First-principles data

Compound; Symmetry; System; Method; Remark; Net magnetic moment [μB/atom]
K2UBr6; Fm-3m; -; DFT (r2SCAN); -; 0.22
Mn3P; -; (001) film, about 9 Å thick; DFT (r2SCAN); not the ground state; 2.21
tetragonal Sn2Rh2Ce; P4/nmm; (100) slab, 8.8 Å film; DFT (PBEsol); -; 0.01
tetragonal CoWZrSi2; I-4m2; (100) slab, 7.5 Å film; BLYP; -; 0.02
monoclinic MnTi2Se6; C2/m; -; TASK; -; 0.34
triclinic SnVSe4; P-1; -; HISS; -; 0.20
trigonal GaMnMoC; P-3m1; (11-20) slab, 7.4 Å film; r2SCAN+rVV10; -; 0.74
trigonal CuAg3Co2; P3m1; (11-20) slab, 5.4 Å film; DFT (PBEsol); -; 0.58
tetragonal MoGeO4; I4_1md; -; hybrid DFT (HSE06); -; 0.33
trigonal NiSn2F6; P-3; -; LDA+U; -; 0.22
cubic AlCuCoRu; F-43m; (110) slab, 8.2 Å film; HISS; -; 0.75
MnNiSTe; R3m; sheet, 1 layer; DFT (LDA); -; 0.81